DFT results

| Formula | Space group | Functional | Field gradient Vzz (Ba) [×10²¹ V/m²] | Field gradient's asymmetry (Ba) | Quadrupole coupling size (Ba) [MHz] | Highest NQR line (Ba) [MHz] | Field gradient Vzz (Bi) [×10²¹ V/m²] | Field gradient's asymmetry (Bi) |
|---|---|---|---|---|---|---|---|---|
| tetragonal Bi2In6Ba | #123 | r2SCAN+rVV10 | 5.27 | 0.00 | 30.1 | 15.0 | 55.3 | 0.00 |